DFT results

- trigonal C2 Mo1 Ta1 (space group P3), Zr<sub>Ta</sub> defect (site 1 of 3), site fraction 1/9: GGA-PBEsol average DOS within approximately ±0.4 eV of the Fermi level 0.319 states/eV per atom
- β-MoGe<sub>2</sub>, Mn<sub>Mo</sub> defect, site fraction 1/9: DFT-LDA average DOS within approximately ±0.4 eV of the Fermi level 0.318 states/eV per atom, spin polarization near E<sub>F</sub> 2.97 %, total spin moment per cell 1.959 μB, largest on-site spin moment 2.401 μB